Computed values

## Si0.5Ge0.5(100)-(2×1), with one Cl on each dimer atom versus amorphous SiO2 with 4.1 OH per nm², initial uptake of GeH4 with no inhibitor, precursor supplied at 10 Pa
transition-state theory on HSE06-D3(BJ)//r²SCAN+rVV10 (no better than guessing on published processes) results
remark: r2SCAN+rVV10 missed its lab check on sticking probabilities; first steps on ideal surfaces, not a film's selectivity; one patch of a glass that a learned potential made; the limits are for a further step that takes 1 s or no time; the reference surface relaxed to a lower form; the slab has a lower form; this approach missed its lab check on selectivity
lower bound on log10 of the ratio of the uptake rate on Cl-terminated SiGe to that on SiO2 at 400 °C: -4.1
lower bound on log10 of the ratio of the uptake rate on Cl-terminated SiGe to that on SiO2 at 500 °C: -5.3
lower bound on log10 of the ratio of the uptake rate on Cl-terminated SiGe to that on SiO2 at 600 °C: -6.2
upper bound on log10 of the uptake rate ratio of Cl-terminated SiGe to SiO2 at 400 °C: 2.4
upper bound on log10 of the uptake rate ratio of Cl-terminated SiGe to SiO2 at 500 °C: 2.2
upper bound on log10 of the uptake rate ratio of Cl-terminated SiGe to SiO2 at 600 °C: 2.0